Simulation summary

D019 Co3Pt, (10-10) surface, top layer Pt, then Co
functional: r2SCAN
outer atoms move out from slab middle (Pt): -0.01 Å

Hf3 N4 (C2/m), N monovacancy, site 4i at 0.15 0 0.34
functional: DD-RSH-CAM
remark: further charges may be stable
transition level above valence band (+3/+2): 1.38 eV
transition level below conduction band (+3/+2): 0.61 eV